Calculated properties

Within PBEsol on HSE06 geometries, a vacancy–hafnium defect pair (Va_Al–Hf_Al) in sapphire (Al2O3) (charge -1, spin 1/2, about C1 symmetry) is found to have a N↑ − N↓ summed over all Al atoms of -0.01 electrons, a N↑ − N↓ summed over all Hf atoms of 0.00 electrons and a N↑ − N↓ summed over all O atoms of 1.01 electrons.